Simulation summary

crystal; symmetry; case; theory; remark; result
MoNbSe3Te; Pmn21; nanosheet, thickness 1 layer; LDA; -; N(E) within ~0.2 eV of E_F 0.879 states/eV per atom
Pt2NbW; C2/m; -; PBEsol; -; volume 15 Å³ per atom
ScMoCr4; F-43m; -; LDA; -; N(E) within ~0.4 eV of E_F 0.788 states/eV per atom
ZnPtSr2; Amm2; -; PET-MAD-S 1.6 (machine-learned potential); -; formation enthalpy -0.7 eV per atom
(10-10) Sn2Ga3CoLa3 surface; P-62m; film thickness 19.2 Å; PET-OMat-S (machine-learned potential); -; γ_surf 0.6 J/m²
LiCu3MnS4; P-43m; neutral Li-on-Mn antisite, 36-atom cell; PBEsol; -; "average outward displacement of the defect's nearest neighbors 0.124 Å; maximum displacement of a host atom from its unrelaxed position 0.124 Å"
(1 0 0) ε-SnAg3 surface; -; film thickness 9.6 Å; r2SCAN; -; "mean nearest-neighbor separation 2.931 Å; slab thickness between the outermost nuclei 7.363 Å; minimum interatomic distance 2.904 Å"
(11-20) AlGa3P2Sb2 surface; P3m1; film thickness 6.1 Å; PBEsol; -; VBM depth below vacuum 5.0 eV
Li5CuO4; C2/m; (100) surface, 8.9 Å film; HSEsol; -; VBM depth below vacuum 6.6 eV
HfZr2Se3Te2S; Cm; -; r2SCAN+D3(BJ); -; "density 5.936 g cm⁻³; mean nearest-neighbor separation 2.676 Å; a 14.44 Å; cell parameter along the b axis 3.823 Å; unit-cell parameter c 9.446 Å; β (conventional cell) 108.3 °"
CrCo3; -; (0001) film, about 8 Å thick, with Ir for the outermost Co; LDA; doubtful; max. atomic spin moment m_s 0.000 μB
(0 0 1) AgMg2Sr surface; Cmcm; film thickness 16.9 Å; WC; -; N(E) within ~0.2 eV of E_F 0.561 states/eV per atom
Nb3Te; Pm-3n; -; PBEsol+DMFT; -; "long-time d-shell moment in the paramagnet (maximum over sites) 0.048 μB; maximum short-time (τ = 0) d-shell moment 1.737 μB"
GaCu2Y2; C2/m; neutral gallium-on-yttrium antisite, 35-atom simulation cell; r2SCAN+SOC; -; N(E) within ~0.4 eV of E_F 0.630 states/eV per atom
CrTi2ZrN4; P4/mmm; neutral N vacancy (next to 4 Ti and 2 Zr), 32-atom cell; HSE06; doubtful; total magnetization of the cell 13.06 μB
Sr5Ga9; C2/m; neutral Sr vacancy (18-fold site), 42-atom cell; r2SCAN+rVV10; -; N(E) within ~0.4 eV of E_F 0.359 states/eV per atom